DFT results

We ran DFT (PBEsol) on Mo2CoB2 (space group Immm) and found that its lowest optical phonon at the zone centre (negative if imaginary) is 224.8 cm⁻¹.
We ran PET-OMAD-S (machine-learned potential) on LaPtCu4 (space group P-6m2, no. 187) and found that its lowest optical phonon at the zone centre (negative if imaginary) is 24.39 cm⁻¹.
When HgZn3SeTe3 (space group R3m, no. 160) (at 1 GPa) is calculated with PET-MAD-S 1.6 (machine-learned potential), the lowest optical phonon at the zone centre (negative if imaginary) is 22.06 cm⁻¹.
We ran PET-OMat-S (machine-learned potential) on PdCu5 (space group Cmmm, no. 65) and found that its lowest optical phonon at the zone centre (negative if imaginary) is 128.0 cm⁻¹.